{"compound": "AlGa2AsSb2(11-20)", "space_group": "P3m1", "system": "6.4 Å thin film", "method": "SCAN", "ionization potential [eV]": 5.04}
{"compound": "wurtzite indium nitride(11-20)", "space_group": "P6_3mc", "system": "7.2 Å thin film", "method": "PBE", "ionization potential [eV]": 5.35}
{"compound": "InTeI", "system": "sheet", "method": "PW91", "ionization potential [eV]": 6.21}
{"compound": "Al2NP(100)", "space_group": "P-4m2", "system": "12.4 Å thin film", "method": "PBEsol+D3", "ionization potential [eV]": 4.73}
{"compound": "Bi3SbSe2Te4", "system": "two-dimensional structure", "method": "PBE", "remark": "doubtful", "ionization potential [eV]": 5.65}
{"compound": "TiZrHfS6", "space_group": "R3", "system": "two-dimensional structure, 2 monolayers", "method": "PBE+D3(BJ)", "ionization potential [eV]": 6.16}
{"compound": "AuBr", "system": "Te substituting for Br in a sheet, 12.5% Te", "method": "HSE06", "remark": "doubtful", "ionization potential [eV]": 5.63}
{"compound": "beta-NaFeO2-type zinc germanium nitride(100)", "system": "8.2 Å thin film", "method": "PBEsol", "ionization potential [eV]": 5.61}